Computed values

1. rock-salt zirconium nitride (space group Fm-3m, No. 225), diffusion of N-site F via N vacancies, path: the lowest for long-range travel: PBEsol (remark: a rival form or path lies close; not checked against measurements) migration barrier at a hydrostatic volume change of -1.5% 2.746 eV, migration barrier at a hydrostatic volume change of +1.5% 2.428 eV, migration barrier at -2% biaxial strain in the (001) plane in the most favourable orientation 2.706 eV, migration barrier at +2% biaxial strain in the (001) plane in the most favourable orientation 2.106 eV, migration barrier at -1% strain under uniaxial stress along [100] in the most favourable orientation 2.606 eV, migration barrier at +1% strain under uniaxial stress along [100] in the most favourable orientation 2.458 eV